With r²SCAN, we obtain for Pt5Ni8Co2 [C2/m, #12] a volumetric mass density of 13.84 g/cm^3, a decomposition energy (negative if stable) of 68 meV/atom, a cohesive energy per atom of 5.05 eV per atom and a DOS(EF) of 0.88 per eV per atom.
Calculations on CaGa15Sb15Te [R3m] with r2SCAN+rVV10 yield a volumetric mass density of 5.38 g/cm^3, a decomposition energy (negative if stable) of 84 meV/atom and a cohesive energy per atom of 3.09 eV per atom.
With r²SCAN, we obtain for ScBiO3 [Pca21, #29] a volumetric mass density of 7.36 g/cm^3 and a cohesive energy per atom of 5.50 eV per atom.
With r²SCAN, we obtain for Nb9Se2S2 [C2/m, #12] a volumetric mass density of 7.03 g/cm^3, a decomposition energy (negative if stable) of 26 meV/atom, a cohesive energy per atom of 5.93 eV per atom and a DOS(EF) of 0.55 per eV per atom.
With r²SCAN, we obtain for BeCu2SiS4 [I-42m, #121] a volumetric mass density of 3.66 g/cm^3, a decomposition energy (negative if stable) of 35 meV/atom and a cohesive energy per atom of 4.21 eV per atom.
With r2SCAN+rVV10, we obtain for ZnBeAsI [Cc, #9] a volumetric mass density of 4.86 g/cm^3, a decomposition energy (negative if stable) of 49 meV/atom and a cohesive energy per atom of 2.85 eV per atom.
Calculations on La3InO6 [Ia-3] with r²SCAN yield a volumetric mass density of 6.11 g/cm^3 and a cohesive energy per atom of 6.26 eV per atom.
With r2SCAN+rVV10, we obtain for MgCaS2 [R-3m, #166] a volumetric mass density of 2.67 g/cm^3, a decomposition energy (negative if stable) of 28 meV/atom and a cohesive energy per atom of 4.61 eV per atom.
With r2SCAN+rVV10, we obtain for PbSiO4 [I41/amd, #141] a volumetric mass density of 7.20 g/cm^3, a decomposition energy (negative if stable) of 116 meV/atom and a cohesive energy per atom of 5.15 eV per atom.
With r²SCAN, we obtain for CuPt2Pd4Co [P4/mmm, #123] a volumetric mass density of 13.69 g/cm^3, a decomposition energy (negative if stable) of 9 meV/atom, a cohesive energy per atom of 4.64 eV per atom and a DOS(EF) of 1.00 per eV per atom.
With r²SCAN, we obtain for Sn8PdSr15O32 [Pm, #6] a volumetric mass density of 5.74 g/cm^3, a decomposition energy (negative if stable) of 38 meV/atom and a cohesive energy per atom of 5.17 eV per atom.
Calculations on Mo2W32N35 [Cmmm, #65] with r²SCAN yield a volumetric mass density of 13.75 g/cm^3, a decomposition energy (negative if stable) of 31 meV/atom and a cohesive energy per atom of 6.75 eV per atom.
With r²SCAN, we obtain for IrAs2 [Fdd2, #43] a volumetric mass density of 10.69 g/cm^3, a decomposition energy (negative if stable) of 25 meV/atom and a cohesive energy per atom of 4.80 eV per atom. As measured, IrAs2 (P21/c) has a density of 10.86 g/cm³ (300 K).
Calculations on SrCoSi [P4/nmm] with r²SCAN yield a volumetric mass density of 4.23 g/cm^3, a decomposition energy (negative if stable) of -16 meV/atom, a cohesive energy per atom of 4.15 eV per atom and a DOS(EF) of 0.48 per eV per atom.
With r2SCAN+U, we obtain for Mo3Fe2Li2O12 [Pbcn, #60] a volumetric mass density of 3.50 g/cm^3 and a decomposition energy (negative if stable) of 24 meV/atom. Measurements on Mo3Fe2Li2O12 (Pnma) find a density of 4.19 g/cm³ (single crystal, X-ray density, X-ray diffraction).
With r²SCAN, we obtain for ordered Na0.4Li1.6O [P4/nmm, #129] a volumetric mass density of 2.30 g/cm^3, a decomposition energy (negative if stable) of 7 meV/atom and a cohesive energy per atom of 3.78 eV per atom.
Calculations on Ga3NiCo2 [P-3m1, #164] with r²SCAN yield a volumetric mass density of 9.03 g/cm^3, a decomposition energy (negative if stable) of 22 meV/atom, a cohesive energy per atom of 4.02 eV per atom and a DOS(EF) of 0.31 per eV per atom.
Calculations on Zr5MgCe2N10 [Cm, #8] with r²SCAN yield a volumetric mass density of 6.47 g/cm^3, a decomposition energy (negative if stable) of 10 meV/atom and a cohesive energy per atom of 6.49 eV per atom.
Calculations on BiY13BaK12S25 [P1, #1] with r²SCAN yield a volumetric mass density of 3.36 g/cm^3, a decomposition energy (negative if stable) of 18 meV/atom and a cohesive energy per atom of 4.87 eV per atom.
Calculations on CuTiVS4 [Pmma] with r²SCAN yield a volumetric mass density of 3.94 g/cm^3, a decomposition energy (negative if stable) of -5 meV/atom and a cohesive energy per atom of 4.78 eV per atom.
With r2SCAN+rVV10, we obtain for Ba5SiB2N6 [Imm2] a volumetric mass density of 4.89 g/cm^3, a decomposition energy (negative if stable) of 108 meV/atom and a cohesive energy per atom of 5.22 eV per atom.
Calculations on CoSc2Si2 [C2/m, #12] with r²SCAN yield a volumetric mass density of 4.24 g/cm^3, a decomposition energy (negative if stable) of 2 meV/atom, a cohesive energy per atom of 5.24 eV per atom and a DOS(EF) of 0.45 per eV per atom.
With HSE, we obtain for Mn3HfSe8O24 [P-1, #2] a volumetric mass density of 4.05 g/cm^3 and a decomposition energy (negative if stable) of 9 meV/atom.
With r2SCAN+rVV10, we obtain for BiLa2N [R-3m, #166] a volumetric mass density of 8.24 g/cm^3, a decomposition energy (negative if stable) of 305 meV/atom, a cohesive energy per atom of 5.17 eV per atom and a DOS(EF) of 0.69 per eV per atom.
Calculations on Ti4AlGe2AsO16 [Cmmm, #65] with r2SCAN+rVV10 yield a volumetric mass density of 4.93 g/cm^3, a decomposition energy (negative if stable) of 16 meV/atom and a cohesive energy per atom of 6.05 eV per atom.
Calculations on ScPtAl [Pnma] with HSEsol yield a volumetric mass density of 8.66 g/cm^3 and a decomposition energy (negative if stable) of -90 meV/atom.
Calculations on SnPtTe [Pbca, #61] with r2SCAN+rVV10 yield a volumetric mass density of 10.39 g/cm^3 and a cohesive energy per atom of 4.60 eV per atom.
Calculations on CdMg2N2 [P-3m1, #164] with r2SCAN+rVV10 yield a volumetric mass density of 5.03 g/cm^3, a decomposition energy (negative if stable) of 217 meV/atom and a cohesive energy per atom of 3.34 eV per atom.
With r²SCAN, we obtain for NaAsS2 [C2/c, #15] a volumetric mass density of 2.97 g/cm^3, a decomposition energy (negative if stable) of 19 meV/atom and a cohesive energy per atom of 3.16 eV per atom. When NaAsS2 (monoclinic, P21/c) is measured, the density is 2.86 g/cm³ (directly measured density).
With r²SCAN, we obtain for Ti2VB8 [C2/m] a volumetric mass density of 4.40 g/cm^3, a decomposition energy (negative if stable) of 67 meV/atom, a cohesive energy per atom of 6.53 eV per atom and a DOS(EF) of 0.30 per eV per atom.
With r2SCAN+U, we obtain for CrCuO2 [P63/mmc, #194] a volumetric mass density of 5.60 g/cm^3.
Calculations on Ga5TlO8F2 [C2/m, #12] with rev-vdW-DF2 yield a volumetric mass density of 6.42 g/cm^3 and a decomposition energy (negative if stable) of 73 meV/atom.